DFT results

the reaction TiBr₄(g) + 4 SiH₃N(CH₃)₂(g) → TiSi₂(s) + 4 CH₃NCH₂(g) + 2 SiBr₂(g) + 8 H₂(g) was studied in r²SCAN+rVV10//rev-vdW-DF2 (remark: this method missed its lab check, putting depositions too far uphill), where its ZPE-uncorrected reaction energy (electronic energies only) equals 9.79 eV, its Gibbs free energy of reaction at 200 °C and 1 bar partial pressure of each gas equals 3.31 eV, its Gibbs free energy of reaction at 300 °C and 1 bar partial pressure of each gas equals 2.18 eV and its Gibbs free energy of reaction at 400 °C and 1 bar partial pressure of each gas equals 1.03 eV.
Migration of the P interstitial in Ru in No. 194 (at the top of the highest barrier on the 3D diffusion pathway, 4 Ru neighboring P) was studied in DFT (r2SCAN), where its minimum P-Ru distance equals 2.04 Å, its shortest distance from P to any Ru site of the undistorted host lattice equals 1.42 Å and its jump length λ of the phosphorus atom equals 1.57 Å.
interstitial O in amorphous In-Ga-Zn oxide (In:Ga:Zn = 3:2:1) (at a site where it rests at charge 0 as a peroxide ion, with O bonded to Ga at 1.86 Å, In at 2.18 Å, and O bonded to Ga at 2.16 Å, In at 2.17 Å) was studied in hybrid DFT (HSE06) (remark: a learned potential made the glass; not checked against measurements, and a related check on crystals missed; a single hole may be bound too weakly; one site in one model; includes a lasting rearrangement of the glass), where its transition level ε(0/−1) measured down from the CBM equals 0.17 eV, its transition level ε(−1/−2) measured down from the CBM equals 0.96 eV, its transition level ε(0/−1) measured from the VBM equals 2.21 eV and its transition level ε(−1/−2) measured from the VBM equals 1.43 eV.
Within rev-vdW-DF2, the surface reaction CH₃N(CH₂)CHCHN(CH₃)CH₃* → CH₃N(CH₂)CHCHN(CH₂)CH₃* + H* on the Ni-terminated δ-Ni₂Si(100) surface (axes b < a < c) (remark: not checked against measurements) is found to have a reaction energy at infinite separation of the adsorbed species of 0.05 eV.